First-principles data

a single Co adatom at a close-packed step of Cu(100) by transition-state theory on RPBE with r²SCAN+rVV10's prefactor (remark: the same calculation in r2SCAN+rVV10 missed its lab check on barriers) → single-path rate of terrace migration by hopping at 25 °C 740 s⁻¹, single-path rate of terrace migration by hopping at 100 °C 66000 s⁻¹, single-path rate of terrace migration by hopping at 250 °C 1.1e+07 s⁻¹, single-path rate of terrace migration by hopping at 400 °C 1.9e+08 s⁻¹
homoepitaxial Ru adatom at the A step of Ru(0001) (square microfacet, Sb in every third edge site) by transition-state theory on RPBE with PBEsol's prefactor (remark: the same calculation in r2SCAN+rVV10 missed its lab check on barriers; the adatom is metastable, as it's lower once it enters or rearranges the surface; functionals disagree on its spin; the added element's arrangement is assumed) → single-path rate of terrace migration by hopping at 25 °C 7.6 s⁻¹, single-path rate of terrace migration by hopping at 100 °C 1700 s⁻¹, single-path rate of terrace migration by hopping at 250 °C 760000 s⁻¹, single-path rate of terrace migration by hopping at 400 °C 2.3e+07 s⁻¹
Ru monomer at an A step (square microfacet) on Rh(111) by transition-state theory on RPBE with PBEsol's prefactor (remark: the same calculation in r2SCAN+rVV10 missed its lab check on barriers; functionals disagree on its spin) → single-path rate of terrace migration by hopping at 25 °C 1.2e+09 s⁻¹, single-path rate of terrace migration by hopping at 100 °C 6.2e+09 s⁻¹, single-path rate of terrace migration by hopping at 250 °C 4e+10 s⁻¹, single-path rate of terrace migration by hopping at 400 °C 1.1e+11 s⁻¹
a single Ir adatom at a B step (with a triangular microfacet), with Ti in every second site of its edge, of Ir(111) by transition-state theory on r²SCAN+rVV10 (remark: this method missed its lab check on barriers; the adatom is metastable, as it's lower once it enters or rearranges the surface; the added element's arrangement is assumed) → single-path rate of terrace migration by hopping at 25 °C 750000 s⁻¹, single-path rate of terrace migration by hopping at 100 °C 1.5e+07 s⁻¹, single-path rate of terrace migration by hopping at 250 °C 4.9e+08 s⁻¹, single-path rate of terrace migration by hopping at 400 °C 3.3e+09 s⁻¹
single Cu adatom at a densely packed step edge of Ta(110) by transition-state theory on RPBE with PBEsol's prefactor (remark: the same calculation in r2SCAN+rVV10 missed its lab check on barriers) → single-path rate of terrace migration by hopping at 25 °C 1.4e+07 s⁻¹, single-path rate of terrace migration by hopping at 100 °C 1.4e+08 s⁻¹, single-path rate of terrace migration by hopping at 250 °C 1.9e+09 s⁻¹, single-path rate of terrace migration by hopping at 400 °C 8.2e+09 s⁻¹
a single Al adatom at a B step (with a triangular microfacet) of Co(0001) by transition-state theory on r²SCAN+rVV10 with RPBE's prefactor (remark: this method missed its lab check on barriers) → single-path rate of terrace migration by hopping at 25 °C 1.2e+10 s⁻¹, single-path rate of terrace migration by hopping at 100 °C 3.5e+10 s⁻¹
a single Al adatom at an A step (with a square microfacet) of Al(111) by transition-state theory on PBEsol with r²SCAN+rVV10's prefactor (remark: the same calculation in r2SCAN+rVV10 missed its lab check on barriers; only a scale, as the barrier is under 3 kT) → single-path rate of terrace migration by hopping at 25 °C 9.7e+11 s⁻¹, single-path rate of terrace migration by hopping at 100 °C 1.2e+12 s⁻¹, single-path rate of terrace migration by hopping at 250 °C 1.5e+12 s⁻¹, single-path rate of terrace migration by hopping at 400 °C 1.6e+12 s⁻¹
single Au adatom at an A-type step on Au(111) by transition-state theory on PBEsol with r²SCAN+rVV10's prefactor (remark: the same calculation in r2SCAN+rVV10 missed its lab check on barriers) → single-path rate of terrace migration by hopping at 25 °C 5.2e+09 s⁻¹, single-path rate of terrace migration by hopping at 100 °C 1.6e+10 s⁻¹, single-path rate of terrace migration by hopping at 250 °C 5.5e+10 s⁻¹
a single Mo adatom at a close-packed step, with Ge in every second site of its edge, of Mo(110) by transition-state theory on PBEsol with r²SCAN+rVV10's prefactor (remark: the same calculation in r2SCAN+rVV10 missed its lab check on barriers; the adatom is metastable, as it's lower once it enters or rearranges the surface; the added element's arrangement is assumed) → single-path rate of terrace migration by hopping at 25 °C 110 s⁻¹, single-path rate of terrace migration by hopping at 100 °C 13000 s⁻¹, single-path rate of terrace migration by hopping at 250 °C 2.9e+06 s⁻¹, single-path rate of terrace migration by hopping at 400 °C 5.8e+07 s⁻¹